Relaxed structures from a DFT study of CHOH adsorbed on Mo(110) precovered with 5.3 I per nm²

They can include metastable forms and reference structures, such as a clean host or a free molecule. Learned potentials proposed many of the starting structures, and made any amorphous part.

A slab (CH2I6Mo64O), relaxed in rev-vdW-DF2 with the first 32 atoms held:
74
Lattice="10.9074 0 0 -3.6358 10.2836 0 0 0 22.5" pbc="T T F"
Mo 0 0 6
Mo 2.727 0 6
Mo 5.454 0 6
Mo 8.181 0 6
Mo -0.909 2.571 6
Mo 1.818 2.571 6
Mo 4.545 2.571 6
Mo 7.272 2.571 6
Mo -1.818 5.142 6
Mo 0.909 5.142 6
Mo 3.636 5.142 6
Mo 6.363 5.142 6
Mo -2.727 7.713 6
Mo 0 7.713 6
Mo 2.727 7.713 6
Mo 5.454 7.713 6
Mo 0.909 1.285 8.226
Mo 3.636 1.285 8.226
Mo 6.363 1.285 8.226
Mo 9.089 1.285 8.226
Mo 0 3.856 8.226
Mo 2.727 3.856 8.226
Mo 5.454 3.856 8.226
Mo 8.181 3.856 8.226
Mo -0.909 6.427 8.226
Mo 1.818 6.427 8.226
Mo 4.545 6.427 8.226
Mo 7.272 6.427 8.226
Mo -1.818 8.998 8.226
Mo 0.909 8.998 8.226
Mo 3.636 8.998 8.226
Mo 6.363 8.998 8.226
Mo 2.742 0.013 10.426
Mo 6.356 5.135 10.445
Mo 9.083 5.155 10.424
Mo -3.62 10.272 10.407
Mo 5.447 0.001 10.473
Mo 1.813 2.572 10.451
Mo 4.545 2.574 10.467
Mo 7.278 2.575 10.456
Mo 9.996 2.57 10.478
Mo 0.904 5.136 10.484
Mo 3.643 5.138 10.456
Mo -2.723 7.714 10.46
Mo 0.002 7.699 10.473
Mo 2.728 7.712 10.453
Mo 5.453 7.727 10.495
Mo 4.556 10.275 10.504
Mo -1.829 9.033 12.545
Mo 0.924 1.249 12.62
Mo 9.162 1.201 12.609
Mo 3.608 1.307 12.569
Mo 5.485 3.843 12.583
Mo -0.071 3.915 12.575
Mo 8.154 3.873 12.64
Mo 1.855 6.421 12.606
Mo 7.359 6.362 12.568
Mo 3.6 8.966 12.633
Mo 6.358 1.318 12.706
Mo 2.735 3.859 12.724
Mo -0.876 6.436 12.734
Mo 4.507 6.423 12.689
Mo 0.909 8.996 12.663
Mo 6.337 9.006 12.804
C 4.899 8.258 14.222
I 1.051 2.825 14.925
H 5.144 7.42 14.892
I 8.053 7.876 14.892
O 3.817 9.005 14.871
I 4.626 0.466 14.988
I 8.074 2.292 14.988
I 4.43 4.659 15.008
I 0.771 6.798 15.107
H 4.149 9.912 15.064

A slab (CH2I6Mo64O), relaxed in rev-vdW-DF2 with the first 32 atoms held:
74
Lattice="10.9074 0 0 -3.6358 10.2836 0 0 0 22.5" pbc="T T F"
Mo 0 0 6
Mo 2.727 0 6
Mo 5.454 0 6
Mo 8.181 0 6
Mo -0.909 2.571 6
Mo 1.818 2.571 6
Mo 4.545 2.571 6
Mo 7.272 2.571 6
Mo -1.818 5.142 6
Mo 0.909 5.142 6
Mo 3.636 5.142 6
Mo 6.363 5.142 6
Mo -2.727 7.713 6
Mo 0 7.713 6
Mo 2.727 7.713 6
Mo 5.454 7.713 6
Mo 0.909 1.285 8.226
Mo 3.636 1.285 8.226
Mo 6.363 1.285 8.226
Mo 9.089 1.285 8.226
Mo 0 3.856 8.226
Mo 2.727 3.856 8.226
Mo 5.454 3.856 8.226
Mo 8.181 3.856 8.226
Mo -0.909 6.427 8.226
Mo 1.818 6.427 8.226
Mo 4.545 6.427 8.226
Mo 7.272 6.427 8.226
Mo -1.818 8.998 8.226
Mo 0.909 8.998 8.226
Mo 3.636 8.998 8.226
Mo 6.363 8.998 8.226
Mo 0.025 0.001 10.438
Mo 7.284 2.571 10.447
Mo 9.08 5.148 10.402
Mo 0.002 7.701 10.448
Mo 5.45 0.007 10.473
Mo -0.903 2.561 10.475
Mo 1.81 2.583 10.464
Mo 4.544 2.576 10.466
Mo 0.919 5.134 10.472
Mo 3.648 5.13 10.454
Mo 6.367 5.151 10.464
Mo 2.72 7.717 10.477
Mo 5.427 7.727 10.461
Mo 8.164 7.718 10.473
Mo -0.904 10.282 10.47
Mo 4.554 10.267 10.492
Mo -0.082 3.909 12.538
Mo 9.117 1.234 12.597
Mo 3.583 1.325 12.555
Mo 5.507 3.843 12.576
Mo 8.153 3.858 12.645
Mo -0.92 6.449 12.643
Mo 1.865 6.399 12.588
Mo 7.337 6.383 12.554
Mo -1.779 8.96 12.58
Mo 3.624 8.97 12.648
Mo 0.902 1.256 12.729
Mo 6.37 1.307 12.688
Mo 2.752 3.881 12.739
Mo 4.529 6.444 12.707
Mo 0.897 8.977 12.73
Mo 6.352 9.02 12.78
C 4.944 8.208 14.206
I 1.044 3.124 14.938
H 5.296 7.443 14.913
O 3.887 8.982 14.892
I 4.69 0.55 14.956
I 8.141 2.315 15.029
I 4.516 4.681 15.022
I 0.555 7.041 14.978
I -2.916 9.591 15.029
H 4.247 9.877 15.096

A slab (CH2I6Mo64O), relaxed in rev-vdW-DF2 with the first 32 atoms held:
74
Lattice="10.9074 0 0 -3.6358 10.2836 0 0 0 22.5" pbc="T T F"
Mo 0 0 6
Mo 2.727 0 6
Mo 5.454 0 6
Mo 8.181 0 6
Mo -0.909 2.571 6
Mo 1.818 2.571 6
Mo 4.545 2.571 6
Mo 7.272 2.571 6
Mo -1.818 5.142 6
Mo 0.909 5.142 6
Mo 3.636 5.142 6
Mo 6.363 5.142 6
Mo -2.727 7.713 6
Mo 0 7.713 6
Mo 2.727 7.713 6
Mo 5.454 7.713 6
Mo 0.909 1.285 8.226
Mo 3.636 1.285 8.226
Mo 6.363 1.285 8.226
Mo 9.089 1.285 8.226
Mo 0 3.856 8.226
Mo 2.727 3.856 8.226
Mo 5.454 3.856 8.226
Mo 8.181 3.856 8.226
Mo -0.909 6.427 8.226
Mo 1.818 6.427 8.226
Mo 4.545 6.427 8.226
Mo 7.272 6.427 8.226
Mo -1.818 8.998 8.226
Mo 0.909 8.998 8.226
Mo 3.636 8.998 8.226
Mo 6.363 8.998 8.226
Mo 9.992 2.573 10.421
Mo -2.715 7.695 10.444
Mo -0.91 10.28 10.448
Mo 5.453 0.007 10.481
Mo 8.187 0.007 10.452
Mo 1.836 2.558 10.47
Mo 4.559 2.569 10.466
Mo 7.275 2.582 10.455
Mo 0.913 5.14 10.465
Mo 3.631 5.143 10.465
Mo 6.359 5.147 10.484
Mo 9.083 5.145 10.473
Mo 0.006 7.7 10.456
Mo 2.712 7.728 10.457
Mo 5.445 7.723 10.473
Mo -3.636 10.281 10.465
Mo 0.861 1.325 12.577
Mo 6.421 1.292 12.568
Mo 9.077 1.305 12.644
Mo 0.059 3.824 12.615
Mo 2.786 3.819 12.606
Mo 8.278 3.839 12.624
Mo -0.91 6.448 12.64
Mo 4.459 6.458 12.587
Mo -1.804 8.995 12.613
Mo 0.865 9.002 12.561
Mo 6.413 8.95 12.578
Mo 3.631 1.282 12.749
Mo 5.442 3.877 12.701
Mo 1.821 6.391 12.736
Mo 7.21 6.419 12.744
Mo 3.641 9.012 12.738
C 8.612 5.479 14.05
H 8.492 4.45 14.569
O -1.425 6.221 14.929
I 1.958 0.278 14.96
I 5.358 2.069 14.99
I 1.475 4.415 14.993
I 1.931 8.236 14.987
I 5.34 10.008 14.963
I 5.551 5.952 15.064
H -1.861 7.09 15.084

A slab (CH2I6Mo64O), relaxed in rev-vdW-DF2 with the first 32 atoms held:
74
Lattice="10.9074 0 0 -3.6358 10.2836 0 0 0 22.5" pbc="T T F"
Mo 0 0 6
Mo 2.727 0 6
Mo 5.454 0 6
Mo 8.181 0 6
Mo -0.909 2.571 6
Mo 1.818 2.571 6
Mo 4.545 2.571 6
Mo 7.272 2.571 6
Mo -1.818 5.142 6
Mo 0.909 5.142 6
Mo 3.636 5.142 6
Mo 6.363 5.142 6
Mo -2.727 7.713 6
Mo 0 7.713 6
Mo 2.727 7.713 6
Mo 5.454 7.713 6
Mo 0.909 1.285 8.226
Mo 3.636 1.285 8.226
Mo 6.363 1.285 8.226
Mo 9.089 1.285 8.226
Mo 0 3.856 8.226
Mo 2.727 3.856 8.226
Mo 5.454 3.856 8.226
Mo 8.181 3.856 8.226
Mo -0.909 6.427 8.226
Mo 1.818 6.427 8.226
Mo 4.545 6.427 8.226
Mo 7.272 6.427 8.226
Mo -1.818 8.998 8.226
Mo 0.909 8.998 8.226
Mo 3.636 8.998 8.226
Mo 6.363 8.998 8.226
Mo 10.897 0.001 10.45
Mo 7.248 2.571 10.438
Mo 3.632 5.153 10.449
Mo -0.007 7.734 10.439
Mo 5.465 7.704 10.397
Mo 2.722 0.003 10.477
Mo 8.171 0.007 10.475
Mo -0.91 2.571 10.479
Mo 1.835 2.561 10.46
Mo 4.543 2.573 10.478
Mo -1.798 5.129 10.46
Mo 0.91 5.142 10.478
Mo 6.375 5.136 10.474
Mo -2.719 7.704 10.474
Mo 2.718 7.719 10.474
Mo 1.824 10.277 10.467
Mo 7.159 6.507 12.546
Mo 3.723 8.938 12.532
Mo 3.681 1.253 12.571
Mo 9.053 1.338 12.586
Mo 0.04 3.833 12.602
Mo 5.413 3.906 12.583
Mo 1.76 6.442 12.588
Mo -1.871 9.014 12.582
Mo 0.889 1.28 12.739
Mo 6.368 1.324 12.729
Mo 2.729 3.875 12.734
Mo 4.555 6.4 12.656
Mo 0.878 8.983 12.721
Mo 6.392 8.997 12.656
Mo 8.225 3.814 12.771
Mo -0.855 6.404 12.762
H 8.698 5.415 13.961
C -1.205 4.691 14.131
I 2.6 9.727 14.928
I 10.077 0.295 14.987
I 2.567 2.042 14.972
I 6.589 3.247 15.012
I 3.083 5.837 15.005
I -0.889 8.136 15.039
O -0.984 4.484 15.478
H -0.336 5.147 15.794

A slab (CH2I6Mo64O), relaxed in rev-vdW-DF2 with the first 32 atoms held:
74
Lattice="10.9074 0 0 -3.6358 10.2836 0 0 0 22.5" pbc="T T F"
Mo 0 0 6
Mo 2.727 0 6
Mo 5.454 0 6
Mo 8.181 0 6
Mo -0.909 2.571 6
Mo 1.818 2.571 6
Mo 4.545 2.571 6
Mo 7.272 2.571 6
Mo -1.818 5.142 6
Mo 0.909 5.142 6
Mo 3.636 5.142 6
Mo 6.363 5.142 6
Mo -2.727 7.713 6
Mo 0 7.713 6
Mo 2.727 7.713 6
Mo 5.454 7.713 6
Mo 0.909 1.285 8.226
Mo 3.636 1.285 8.226
Mo 6.363 1.285 8.226
Mo 9.089 1.285 8.226
Mo 0 3.856 8.226
Mo 2.727 3.856 8.226
Mo 5.454 3.856 8.226
Mo 8.181 3.856 8.226
Mo -0.909 6.427 8.226
Mo 1.818 6.427 8.226
Mo 4.545 6.427 8.226
Mo 7.272 6.427 8.226
Mo -1.818 8.998 8.226
Mo 0.909 8.998 8.226
Mo 3.636 8.998 8.226
Mo 6.363 8.998 8.226
Mo 2.723 0.011 10.449
Mo -0.916 2.592 10.439
Mo 4.556 2.562 10.397
Mo 6.352 5.143 10.45
Mo 2.703 7.713 10.438
Mo 0 0 10.478
Mo 1.809 2.577 10.474
Mo 7.279 2.562 10.474
Mo 0.915 5.136 10.467
Mo 3.626 5.149 10.475
Mo 9.085 5.145 10.477
Mo -2.71 7.702 10.46
Mo -0.002 7.715 10.478
Mo 5.453 7.713 10.48
Mo 1.831 10.278 10.474
Mo 4.565 10.271 10.46
Mo 6.25 1.365 12.546
Mo 2.814 3.796 12.532
Mo 0.851 1.301 12.588
Mo 8.128 3.872 12.582
Mo -0.865 6.395 12.571
Mo 4.509 6.48 12.587
Mo 0.869 9.047 12.583
Mo 6.402 8.974 12.602
Mo 3.646 1.258 12.656
Mo -0.031 3.841 12.721
Mo 5.483 3.855 12.656
Mo 7.252 6.42 12.739
Mo 1.823 6.465 12.73
Mo -1.816 9.017 12.734
Mo 9.144 1.262 12.762
Mo 3.68 8.955 12.771
H 7.789 0.275 13.962
C 5.157 9.834 14.13
I 1.69 4.585 14.928
I 2.174 0.695 15.004
I 9.109 2.994 15.039
I 5.532 5.436 14.987
I -1.979 7.184 14.972
I 2.043 8.388 15.012
O 5.381 9.626 15.476
H 9.662 0.009 15.793
